First-principles data

compound, space group, case, method, remark, γ_surf [J/m^2]
CuPt-ordered Ga2PAs(11-20) surface, -, film thickness 4.0 Å, DFT-PBE, -, 0.48
tetragonal CoYSrO4(100) surface, I4mm, film thickness 3.7 Å, DFT-PBEsol, -, 0.98
tetragonal Ru2NbTi(110) surface, P4/mmm, film thickness 8.7 Å, SevenNet-0 (machine-learned potential), -, 1.38
Ga5P3As2, R3m, "(11-20) surface, 5.9 Å film", DFT (LDA), doubtful: it includes the strain energy of another functional's geometry, 0.94
tetra-auricupride (CuAu), -, "(110) facet, film thickness 8.0 Å", DFT-PBEsol, -, 1.43
monoclinic Ti2SiGe(100) surface, C2/m, film thickness 4.4 Å, WC, doubtful: it includes the strain energy of another functional's geometry, 1.12
cubic Rb2SbBr6(111) surface, Fm-3m, film thickness 12.3 Å, DFT-PBEsol, -, 0.06
orthorhombic perovskite ZrBaS3(001) surface, -, film thickness 3.5 Å, DFT-PBE, doubtful: it includes the strain energy of another functional's geometry, 0.83